Simulation summary

formula, space group, case, theory, remark, result
zinc-blende AlAs, No. 216, "B replacing Al, neutral, 1e20 defects/cm³", HSE06 (partly with r2SCAN force constants) + T-matrix and Boltzmann transport, the same calculation in r2SCAN missed its lab check, mean phonon-defect scattering rate (0.5 THz) 0.0082 ns⁻¹; mean phonon-defect scattering rate (1 THz) 0.15 ns⁻¹; mean phonon-defect scattering rate (1.5 THz) 1.0 ns⁻¹; mean phonon-defect scattering rate (2 THz) 5.0 ns⁻¹; mean phonon-defect scattering rate (3 THz) 46 ns⁻¹; mean phonon-defect scattering rate (4 THz) 81 ns⁻¹
ZnInGaO4, R3m, "Hf on Ga's site, ordered model, charge +1, no free-carrier scattering, 1e20 defects/cm³", PBEsol (partly with r2SCAN force constants) + T-matrix and Boltzmann transport, "the same calculation in r2SCAN missed its lab check on dopants that give free carriers; the defect's scattering is probably a little low; the real, disordered material conducts heat much less well", mean phonon-defect scattering rate (0.5 THz) 0.021 ns⁻¹; mean phonon-defect scattering rate (1 THz) 0.39 ns⁻¹; mean phonon-defect scattering rate (1.5 THz) 2.7 ns⁻¹; mean phonon-defect scattering rate (2 THz) 14 ns⁻¹; mean phonon-defect scattering rate (3 THz) 46 ns⁻¹; mean phonon-defect scattering rate (4 THz) 38 ns⁻¹
corundum (Al₂O₃), -, "Nb replacing Al, charge -1, 3 unpaired electrons, no free-carrier scattering, 1e20 defects/cm³", HSE06 (partly with r2SCAN force constants) + T-matrix and Boltzmann transport, the same calculation in r2SCAN missed its lab check on dopants that give free carriers; the defect's scattering is probably a little low; leaves out scattering by the defect's spin or reorientation, mean phonon-defect scattering rate (2 THz) 1.4 ns⁻¹; mean phonon-defect scattering rate (3 THz) 9.9 ns⁻¹; mean phonon-defect scattering rate (4 THz) 63 ns⁻¹; mean phonon-defect scattering rate (6 THz) 220 ns⁻¹; mean phonon-defect scattering rate (8 THz) 150 ns⁻¹; mean phonon-defect scattering rate (12 THz) 160 ns⁻¹
4H-SiC, -, "interstitial Fe, 4H polytype, neutral, 2 unpaired electrons, 1e20 defects/cm³", HSE06 (partly with r2SCAN force constants) + T-matrix and Boltzmann transport, "the same calculation in r2SCAN missed its lab check; leaves out scattering by the defect's spin or reorientation; from a small supercell, whose images affect the defect strongly", mean phonon-defect scattering rate (2 THz) 1.0 ns⁻¹; mean phonon-defect scattering rate (3 THz) 130 ns⁻¹; mean phonon-defect scattering rate (4 THz) 44 ns⁻¹; mean phonon-defect scattering rate (6 THz) 250 ns⁻¹; mean phonon-defect scattering rate (8 THz) 140 ns⁻¹; mean phonon-defect scattering rate (12 THz) 140 ns⁻¹
zinc-blende GaP, -, "Sb replacing P, neutral, 1e20 defects/cm³", r2SCAN + T-matrix and Boltzmann transport, this method missed its lab check, mean phonon-defect scattering rate (0.5 THz) 0.017 ns⁻¹; mean phonon-defect scattering rate (1 THz) 0.37 ns⁻¹; mean phonon-defect scattering rate (1.5 THz) 3.4 ns⁻¹; mean phonon-defect scattering rate (2 THz) 47 ns⁻¹; mean phonon-defect scattering rate (3 THz) 52 ns⁻¹
zinc-blende GaSb, F-43m, "P on Sb's site, neutral, 1e20 defects/cm³", r2SCAN + T-matrix and Boltzmann transport, this method missed its lab check, mean phonon-defect scattering rate (0.5 THz) 0.036 ns⁻¹; mean phonon-defect scattering rate (1 THz) 0.72 ns⁻¹; mean phonon-defect scattering rate (1.5 THz) 10 ns⁻¹; mean phonon-defect scattering rate (2 THz) 48 ns⁻¹; mean phonon-defect scattering rate (3 THz) 20 ns⁻¹
rock-salt MgO, -, "Ca replacing Mg, neutral, 1e20 defects/cm³", PBEsol (partly with r2SCAN force constants) + T-matrix and Boltzmann transport, the same calculation in r2SCAN missed its lab check, mean phonon-defect scattering rate (2 THz) 0.11 ns⁻¹; mean phonon-defect scattering rate (3 THz) 0.47 ns⁻¹; mean phonon-defect scattering rate (4 THz) 1.6 ns⁻¹; mean phonon-defect scattering rate (6 THz) 18 ns⁻¹; mean phonon-defect scattering rate (8 THz) 65 ns⁻¹; mean phonon-defect scattering rate (12 THz) 120 ns⁻¹
alpha-Ga2O3, R-3c, "Sb on Ga's site, neutral, 1e20 defects/cm³", PBEsol (partly with r2SCAN force constants) + T-matrix and Boltzmann transport, the same calculation in r2SCAN missed its lab check, mean phonon-defect scattering rate (1.5 THz) 1.6 ns⁻¹; mean phonon-defect scattering rate (2 THz) 6.4 ns⁻¹; mean phonon-defect scattering rate (3 THz) 110 ns⁻¹; mean phonon-defect scattering rate (4 THz) 83 ns⁻¹; mean phonon-defect scattering rate (6 THz) 53 ns⁻¹; mean phonon-defect scattering rate (8 THz) 110 ns⁻¹
zinc-blende InP, F-43m, "Pb on In's site, charge +1, no free-carrier scattering, 1e20 defects/cm³", HSE06 (partly with r2SCAN force constants) + T-matrix and Boltzmann transport, the same calculation in r2SCAN missed its lab check on dopants that give free carriers; the defect's scattering is probably a little low, mean phonon-defect scattering rate (0.5 THz) 0.033 ns⁻¹; mean phonon-defect scattering rate (1 THz) 0.90 ns⁻¹; mean phonon-defect scattering rate (1.5 THz) 20 ns⁻¹; mean phonon-defect scattering rate (2 THz) 38 ns⁻¹; mean phonon-defect scattering rate (3 THz) 15 ns⁻¹
wurtzite BeO, No. 186, "Zn replacing Be, charge -2, no free-carrier scattering, 1e20 defects/cm³", r2SCAN + T-matrix and Boltzmann transport, this method missed its lab check on dopants that give free carriers; the defect's scattering is probably a little low, mean phonon-defect scattering rate (3 THz) 14 ns⁻¹; mean phonon-defect scattering rate (4 THz) 440 ns⁻¹; mean phonon-defect scattering rate (6 THz) 130 ns⁻¹; mean phonon-defect scattering rate (8 THz) 240 ns⁻¹; mean phonon-defect scattering rate (12 THz) 200 ns⁻¹; mean phonon-defect scattering rate (16 THz) 260 ns⁻¹
zinc-blende GaAs, -, "H replacing As, charge -2, H relaxed off the site, like an interstitial beside a vacancy, no free-carrier scattering, 1e20 defects/cm³", HSE06 (partly with r2SCAN force constants) + T-matrix and Boltzmann transport, "the same calculation in r2SCAN missed its lab check on dopants that give free carriers; the defect's scattering is probably a little low; from a small supercell, whose images affect the defect strongly; rough, as an atom is too loosely held to be harmonic", mean phonon-defect scattering rate (0.5 THz) 69 ns⁻¹; mean phonon-defect scattering rate (1 THz) 29 ns⁻¹; mean phonon-defect scattering rate (1.5 THz) 76 ns⁻¹; mean phonon-defect scattering rate (2 THz) 100 ns⁻¹; mean phonon-defect scattering rate (3 THz) 110 ns⁻¹; mean phonon-defect scattering rate (4 THz) 130 ns⁻¹
cubic BP, -, "Si replacing P, charge -1, no free-carrier scattering, 1e20 defects/cm³", r2SCAN + T-matrix and Boltzmann transport, this method missed its lab check on dopants that give free carriers; the change in the bonds probably reaches beyond the atoms calculated, mean phonon-defect scattering rate (1.5 THz) 0.0015 ns⁻¹; mean phonon-defect scattering rate (2 THz) 0.0046 ns⁻¹; mean phonon-defect scattering rate (3 THz) 0.023 ns⁻¹; mean phonon-defect scattering rate (4 THz) 0.074 ns⁻¹; mean phonon-defect scattering rate (6 THz) 0.74 ns⁻¹; mean phonon-defect scattering rate (8 THz) 6.1 ns⁻¹
wurtzite GaN, P63mc, "interstitial O, charge +1, 1 unpaired electron, no free-carrier scattering, 1e20 defects/cm³", HSE06 (partly with r2SCAN force constants) + T-matrix and Boltzmann transport, "the same calculation in r2SCAN missed its lab check on dopants that give free carriers; the defect's scattering is probably a little low; leaves out scattering by the defect's spin or reorientation; from a small supercell, whose images affect the defect strongly", mean phonon-defect scattering rate (1 THz) 0.045 ns⁻¹; mean phonon-defect scattering rate (1.5 THz) 0.27 ns⁻¹; mean phonon-defect scattering rate (2 THz) 1.1 ns⁻¹; mean phonon-defect scattering rate (3 THz) 13 ns⁻¹; mean phonon-defect scattering rate (4 THz) 81 ns⁻¹; mean phonon-defect scattering rate (6 THz) 45 ns⁻¹
AlSb, F-43m, "Si on Al's site, charge +1, no free-carrier scattering, 1e20 defects/cm³", r2SCAN + T-matrix and Boltzmann transport, this method missed its lab check on dopants that give free carriers; the defect's scattering is probably a little low, mean phonon-defect scattering rate (0.5 THz) 0.0040 ns⁻¹; mean phonon-defect scattering rate (1 THz) 0.095 ns⁻¹; mean phonon-defect scattering rate (1.5 THz) 1.8 ns⁻¹; mean phonon-defect scattering rate (2 THz) 12 ns⁻¹; mean phonon-defect scattering rate (3 THz) 16 ns⁻¹
2H-AlN, -, "Au replacing Al, charge +1, 3 unpaired electrons, no free-carrier scattering, 1e20 defects/cm³", r2SCAN + T-matrix and Boltzmann transport, this method missed its lab check on dopants that give free carriers; the defect's scattering is probably a little low; leaves out scattering by the defect's spin or reorientation, mean phonon-defect scattering rate (2 THz) 85 ns⁻¹; mean phonon-defect scattering rate (3 THz) 110 ns⁻¹; mean phonon-defect scattering rate (4 THz) 42 ns⁻¹; mean phonon-defect scattering rate (6 THz) 48 ns⁻¹; mean phonon-defect scattering rate (8 THz) 97 ns⁻¹; mean phonon-defect scattering rate (12 THz) 140 ns⁻¹
zinc-blende BN, -, "Fe replacing B, charge +1, no free-carrier scattering, 1e20 defects/cm³", PBEsol (partly with r2SCAN force constants) + T-matrix and Boltzmann transport, "the same calculation in r2SCAN missed its lab check on dopants that give free carriers; the defect's scattering is probably a little low; from a small supercell, whose images affect the defect strongly", mean phonon-defect scattering rate (3 THz) 0.52 ns⁻¹; mean phonon-defect scattering rate (4 THz) 2.3 ns⁻¹; mean phonon-defect scattering rate (6 THz) 46 ns⁻¹; mean phonon-defect scattering rate (8 THz) 510 ns⁻¹; mean phonon-defect scattering rate (12 THz) 74 ns⁻¹; mean phonon-defect scattering rate (16 THz) 95 ns⁻¹